Computed values

* RbKVCl6 (C2, no. 5): r2SCAN+U+rVV10 shifted to the HSE06 gap theoretical onset above band gap 0.27 eV, onset of direct absorption at 10 per μm 3.41 eV, direct absorption at 589 nm 0.00 per μm, efficiency of an ideal solar cell 0.5 μm thick by direct absorption 7.5 %
* Sr2Mg6Al3 (P-62m, no. 189): r2SCAN meta-GGA states at the Fermi level per eV per atom of its element (Sr 4d) 0.67, states at the Fermi level per eV per atom of its element (Al 3p) 1.05